Simulation summary

| compound | system | theory | remark | result |
|---|---|---|---|---|
| clean (100) surface of TiN | reaction Ru(dmbd)(CO)3 → Ru(dmbd)(CO)2* + CO* (Ru(dmbd)(CO)3 = tricarbonyl(2,3-dimethylbutadiene)ruthenium) at a full inhibitor layer of butanethiol (bound by BuSH → C4H9S* + ½ H2; 5.6 per nm²), at a gas pressure of 10 Pa, in a 1.78 nm² simulation cell | transition-state theory on rev-vdW-DF2//r2SCAN+rVV10 | not checked against measurements; from a constrained structure, not a true saddle; its electronic state is in doubt; the inhibitors move aside, over an unknown barrier; the reference layer relaxed to a lower form; with estimated vibrations | log10 of the first-order rate constant for reaction of the adsorbed species, in s⁻¹, at 250 °C -49.8 |
| amorphous HfO$_{2}$ surface with an OH density of 6.7 nm⁻² | reaction O-H* + Hf(MeCp)2Me(OMe) → O-Hf(MeCp)2(OMe)* + CH4 (Hf(MeCp)2Me(OMe) = methoxo(methyl)bis(methylcyclopentadienyl)hafnium) at a full inhibitor layer of butanethiol (bound by BuSH + OH* → C4H9S* + H2O; 3.3 per nm²), at a gas pressure of 10 Pa, in a 1.19 nm² simulation cell | transition-state theory on rev-vdW-DF2//r2SCAN+rVV10 | not checked against measurements; a surface atom is drawn up, over an unknown barrier; an unconfirmed saddle; one patch of a glass that a learned potential made; with estimated vibrations | log10 of the first-order rate constant for reaction of the adsorbed species, in s⁻¹, at 250 °C -15.2 |
| OH- and NH-terminated β-Si$_{3}$N$_{4}$(0001) (6.0 OH/nm², 6.0 NH/nm²) | reaction RuCpEt(CO)2 → Ru(C5H5)Et(CO)* + CO (RuCpEt(CO)2 = dicarbonyl(cyclopentadienyl)(ethyl)ruthenium), at a gas pressure of 10 Pa, in a 1.50 nm² simulation cell | transition-state theory on HSE06-D3(BJ)//r2SCAN+rVV10 | r2SCAN+rVV10 missed its lab check on sticking probabilities; the slab has a lower form; with estimated vibrations | log10 of the first-order rate constant for reaction of the adsorbed species, in s⁻¹, at 250 °C -7.8 |
| amorphous SiO$_{2}$ surface with an OH density of 4.1 nm⁻² | reaction O-[C5H13O2Si]* + Hf(NEtMe)4 → O-Hf(NEtMe)3* + [C5H13O2Si]NEtMe (Hf(NEtMe)4 = tetrakis(ethylmethylamido)hafnium) at a full inhibitor layer of trimethoxy(propyl)silane (bound by Si(nPr)(OMe)3 + H* → SiC5H13O2* + CH4O; 2.8 per nm²), less one molecule per cell,, at a gas pressure of 10 Pa, in a 1.45 nm² simulation cell | transition-state theory on rev-vdW-DF2//r2SCAN+rVV10 | not checked against measurements; crowded by its periodic images; one patch of a glass that a learned potential made; the slab has a lower form; with estimated vibrations | log10 of the first-order rate constant for reaction of the adsorbed species, in s⁻¹, at 250 °C -14.6 |
| clean (0001) surface of ruthenium | reaction Ru(dmbd)(CO)3 → C9H9O3Ru* + H* (by C-H scission; Ru(dmbd)(CO)3 = tricarbonyl(2,3-dimethylbutadiene)ruthenium) at a full inhibitor layer of ethanol (bound by EtOH → C2H5O* + ½ H2; 5.7 per nm²), less one molecule per cell,, at a gas pressure of 10 Pa, in a 1.57 nm² simulation cell | transition-state theory on optB88-vdW//r2SCAN+rVV10 | not checked against measurements; an unconfirmed saddle; the inhibitors move aside, over an unknown barrier; with estimated vibrations | log10 of the first-order rate constant for reaction of the adsorbed species, in s⁻¹, at 250 °C -2.0 |
| amorphous Al$_{2}$O$_{3}$ surface with an OH density of 7.2 nm⁻² | reaction CoCp(CO)2 → Co(CO)2* + C5H5* (CoCp(CO)2 = dicarbonyl(cyclopentadienyl)cobalt), at a gas pressure of 10 Pa, in a 1.11 nm² simulation cell | transition-state theory on optB88-vdW//r2SCAN+rVV10 | r2SCAN+rVV10 missed its lab check on sticking probabilities; a higher saddle may lie on the way; includes a surface proton's move; one patch of a glass that a learned potential made; other bonds change too; the saddle covers only part of the step; the slab has a lower form; with estimated vibrations | log10 of the first-order rate constant for reaction of the adsorbed species, in s⁻¹, at 250 °C -7.7 |
| clean (110) surface of tungsten | reaction [C4H9N]H* + HfCp(NMe2)3 → [C4H9N]Hf(C5H5)(NMe2)2* + HNMe2 (HfCp(NMe2)3 = (cyclopentadienyl)tris(dimethylamido)hafnium) at a full inhibitor layer of butylamine (bound by BuNH2 → C4H10N* + ½ H2; 6.1 per nm²), at a gas pressure of 10 Pa, in a 1.48 nm² simulation cell | transition-state theory on optB88-vdW//r2SCAN+rVV10 | not checked against measurements; from a constrained structure, not a true saddle; with estimated vibrations | log10 of the first-order rate constant for reaction of the adsorbed species, in s⁻¹, at 250 °C -112.6 |
| clean (110) surface of molybdenum | reaction [C4H9S]* + AlEt3 → Et* + [C4H9S]AlEt2 (AlEt3 = triethylaluminium) at a full inhibitor layer of butanethiol (bound by BuSH → C4H9S* + ½ H2; 5.9 per nm²), at a gas pressure of 10 Pa, in a 1.54 nm² simulation cell | transition-state theory on rev-vdW-DF2//r2SCAN+rVV10 | not checked against measurements; from a constrained structure, not a true saddle; with estimated vibrations | log10 of the first-order rate constant for reaction of the adsorbed species, in s⁻¹, at 250 °C -26.4 |
| amorphous WO3 with 4.1 OH per nm² (a model of tungsten's native oxide) | reaction O-[C3H9Si]* + MoO2Cl2 → O-MoOCl2(O[C3H9Si])* at a full inhibitor layer of (dimethylamino)trimethylsilane (bound by SiMe3(NMe2) + H* → SiC3H9* + C2H7N; 2.7 per nm²), 1.46 nm² cell, gas at 10 Pa | transition-state theory on rev-vdW-DF2//r2SCAN+rVV10 | not checked against measurements; one patch of a glass that a learned potential made; with estimated vibrations | log10 of the first-order rate constant for reaction of the adsorbed species, in s⁻¹, at 400 °C -1.7 |
| amorphous TiO$_{2}$ surface with an OH density of 4.1 nm⁻² | reaction O-[C4H12NSi]* + Hf(NMe2)4 → O-Hf(NMe2)3* + [C4H12NSi]NMe2* (Hf(NMe2)4 = tetrakis(dimethylamido)hafnium) at a full inhibitor layer of bis(dimethylamino)dimethylsilane (bound by SiMe2(NMe2)2 + H* → SiC4H12N* + C2H7N; 2.0 per nm²), at a gas pressure of 10 Pa, in a 1.46 nm² simulation cell | transition-state theory on HSE06-D3(BJ)//r2SCAN+rVV10 | not checked against measurements; from a constrained structure, not a true saddle; one patch of a glass that a learned potential made; the true top may be higher; with estimated vibrations | log10 of the first-order rate constant for reaction of the adsorbed species, in s⁻¹, at 250 °C -1.3 |
| Si(100)-(2×1), with one H on each dimer atom | reaction SiHCl3 → SiHCl2* + Cl* (opening one of the surface's Si-Si bonds), 1.18 nm² cell, gas at 10 Pa | transition-state theory on optB88-vdW//r2SCAN+rVV10 | r2SCAN+rVV10 missed its lab check on sticking probabilities; a lower path may exist; with estimated vibrations | log10 of the first-order rate constant for reaction of the adsorbed species, in s⁻¹, at 250 °C -9.8 |
| clean (111) surface of copper | reaction MoCp2H2 → C10H11Mo* + H* (by C-H scission; MoCp2H2 = bis(cyclopentadienyl)dihydridomolybdenum), at a gas pressure of 10 Pa, in a 0.88 nm² simulation cell | transition-state theory on optB88-vdW//r2SCAN+rVV10 | r2SCAN+rVV10 missed its lab check on sticking probabilities; with estimated vibrations | log10 of the first-order rate constant for reaction of the adsorbed species, in s⁻¹, at 250 °C 4.7 |
| amorphous Ta2O5 with 4.7 OH per nm² | reaction BuPO3H2 → O2P(OH)Bu* + H* (by O-H scission; BuPO3H2 = butylphosphonic acid), 1.27 nm² cell, gas at 10 Pa | transition-state theory on rev-vdW-DF2//r2SCAN+rVV10 | this method missed its lab check on sticking probabilities; one patch of a glass that a learned potential made; the slab has a lower form; with estimated vibrations | log10 of the first-order rate constant for reaction of the adsorbed species, in s⁻¹, at 250 °C 11.2 |